r2SCAN+D3(BJ) predicts that baddeleyite-type titanium(IV) oxide has a lowest optical phonon at the zone centre (negative if imaginary) of 132.0 cm⁻¹, a mean electronic relative permittivity of 6.927 and a long-wavelength refractive index (mean over directions) of 2.632. Experimentally, TiO2 (phase not stated) has a refractive index of 2.6 (at 1060 nm, 298 K). Experimentally, TiO2 (rutile, P42/mnm) has an electronic permittivity of 7.
DFT-HSE06 gives cubic LiCu₂Si (Fm3̄m) a lowest optical phonon at the zone centre (negative if imaginary) of 132.0 cm⁻¹.
SevenNet-0 (machine-learned potential) predicts that SrCu2 (P6/mmm) has a lowest optical phonon at the zone centre (negative if imaginary) of 96.76 cm⁻¹.
DFT-r2SCAN gives γ-iron disilicide (ε_biax = +1% in the (111) plane, all other strains zero) a lowest optical phonon at the zone centre (negative if imaginary) of 293.3 cm⁻¹.
DFT-PBEsol predicts that monoclinic La₄SnGe₃ (Cm) ((010) biaxial strain, ε = -3%) has a lowest optical phonon at the zone centre (negative if imaginary) of 62.43 cm⁻¹.
DFT-PBEsol predicts that ZnPd2Cu (Fm-3m) (-0.8% biaxial strain in the (110) plane) has a lowest optical phonon at the zone centre (negative if imaginary) of 161.2 cm⁻¹.
EAM (force field) predicts that orthorhombic MgPt₅ (Cmmm) (uniaxial strain ∥ [100]: +1.5%) has a lowest optical phonon at the zone centre (negative if imaginary) of 80.32 cm⁻¹.
DFT-r2SCAN predicts that Ga6P2AsSb3 (P3m1) (+3.6% uniaxial strain along [0001]) has a lowest optical phonon at the zone centre (negative if imaginary) of 34.88 cm⁻¹.
PET-MAD-S 1.6 (machine-learned potential) predicts that GaVO4 (Fd-3m) has a lowest optical phonon at the zone centre (negative if imaginary) of 122.4 cm⁻¹.
MACE-MPA-0 (machine-learned potential) predicts that orthorhombic HfZrCo₂Zn (Imm2) (+2.25% [010] uniaxial strain, lateral dimensions fixed) has a lowest optical phonon at the zone centre (negative if imaginary) of 99.14 cm⁻¹.
DFT-r2SCAN predicts that rhombohedral Pb₄CdS₄Se (R3m) has a lowest optical phonon at the zone centre (negative if imaginary) of 31.60 cm⁻¹.
DFT-HSE06 gives orthorhombic K₃AgO₂ (Ibam) a lowest optical phonon at the zone centre (negative if imaginary) of 51.65 cm⁻¹.